Within PET-OMat-S (machine-learned potential), Ti5W (Amm2) is found to have a volume of 17.0 Å³/atom.
Within HSE06, cubic Rb3SF (Pm-3m) is found to have a computed band gap of 3.01 eV.
LuZrBi (P4/nmm) was studied in PBEsol (remark: without LO-TO splitting), where its top optical phonon equals 226 cm-1.
trigonal SrCoGaO6 (P312) was studied in PBEsol+DMFT (remark: doubtful: the run may have ended in a false, metastable or unconverged electronic or spin state), where its largest lasting moment of a d shell in the paramagnet equals 1.429 μB and its largest instantaneous moment of a d shell equals 2.128 μB.